First-principles data

Crystal; Space group; Theory; Calculated VBM–CBM gap [eV]
CaBe2P2; P-3m1; HSE06@PBE; 1.46